When a neutral Al vacancy in Ca2AlGeAs (P-1) (30-atom cell, from the pure elements) is calculated with HSE06 (remark: doubtful: it includes the strain energy of another functional's geometry), the formation energy is 2.15 eV. When a (100) slab of ScHfCu (P4/nmm, No. 129) (6.3 Å slab) is calculated with WC (remark: doubtful: it includes the strain energy of another functional's geometry), the surface energy is 2.05 J m-2. When the point defect V_Se^{×} (site 5 of 6) in CdHg2Zn3Se6 (Pmm2, No. 25) (supercell of 24 atoms) is calculated with PBEsol, the theoretical widest band gap in the vicinity of the Fermi level is 0.722 eV and the theoretical E_LUMO − E_HOMO is 0.722 eV. We ran PBEsol on a (10-10) slab of FeCo3 (P-3m1, No. 164) (8.5 Å slab) (remark: doubtful) and found that its theoretical bandgap is 0.00 eV.